| Crystal | Space group | Case | Theory | Remark | Result |
|---|---|---|---|---|---|
| ZnFe2O4 | I41/amd | neutral Fe-on-Zn antisite, 28-atom cell, from the pure elements | optB88-vdW | - | formation enthalpy 0.4 eV |
| CsRbMg2Cl6 | P-6m2 | - | LDA | doubtful: it includes the strain energy of another functional's geometry | E_mix (ref. CsMgCl3 and RbMgCl3, both P63/mmc) 1.844 meV atom⁻¹ |
| W2Mo2S3Se5 | P3m1 | Fe substituting for Mo (next to 6 Se), 1 in 6 | PBE+D3(BJ) | - | unit-cell edge length a 3.219 Å; unit cell dimension c 25.02 Å; mean dopant-site bond length (CN = 6) 2.427 Å; ΔV/V (per-atom volumes) -0.685 % |
| hexagonal TiAl | P-6m2 | neutral Al-on-Ti antisite (AlTi), Al-rich limit, 36-atom supercell | PET-OMat-S (machine-learned potential) | - | formation enthalpy -0.9 eV |
| 1T-SnSe2 | P-3m1 | neutral Sn-on-Se antisite, 27-atom cell, Se-rich | r²SCAN+rVV10 | doubtful: it includes the strain energy of another functional's geometry | formation enthalpy 3.6 eV |
| trigonal Ge3Si3N8 | P31c | neutral N vacancy (VN) (next to 3 Si), supercell size: 28 atoms | PBE | - | largest on-site spin moment 0.101 μ_B |
| tetragonal HfO2 | P42/nmc | (100) face, thickness t = 5.3 Å | PET-OMat-S (machine-learned potential) | - | E_surf 1.8 J m-2 |
| rhombohedral TiCrC2 | R-3m | - | PBEsol | - | unit-cell edge length a 2.929 Å; unit cell dimension c 14.43 Å |
| tetragonal Na2ClF | P4/mmm | - | r2SCAN | doubtful: it includes the strain energy of another functional's geometry | E_mix (ref. NaF and NaCl, both Fm-3m) 144.6 meV atom⁻¹ |
| orthorhombic Sc3Al2N5 | Immm | (010) face, thickness t = 8.9 Å | PBE | - | CBM depth below vacuum 3.0 eV |
| Hf3S2Se2Te2 | - | P-for-Te substitution (PTe) in a sheet, sublattice concentration 1/6 | PBEsol | doubtful | E_vac − EF 5.4 eV |
| orthorhombic Si2P2S | Cmc21 | (010) face, thickness t = 12.5 Å | PBEsol | - | valence band maximum below the vacuum level 5.6 eV |
| orthorhombic W2Ag | Fmmm | (001) face, thickness t = 6.9 Å | LDA | - | E_surf 4.1 J m-2 |
| rhombohedral SnGe | R-3m | (0001) face, H-terminated 7.2 Å slab | MACE-MPA-0 (machine-learned potential) | - | surface energy referenced to the bulk and molecular H2 0.311 J m-2 |
| trigonal HfZrSe2Te2 | P3m1 | I-for-Se substitution (ISe) (next to 3 Hf), sublattice concentration 1/8 | r²SCAN+D3(BJ) | - | substitution energy E_sub 0.6 eV |
| ferroelectric LiTaO3 | R3c | (11-20) surface, 7.8 Å film | HSE06@PBE | - | valence band maximum below the vacuum level 8.2 eV |